{"compound": "hexagonal La₂O₃", "system": "vacancy-vacancy pair (Va_La–Va_O), charge -2, spin 1/2, on the O site with 4 La at a mean 2.39 Å, about Cs symmetry", "method": "DD-PBE0 on HSE06 geometries", "total net spin on lanthanum atoms [electrons]": 0.68, "total net spin on oxygen atoms [electrons]": 0.32}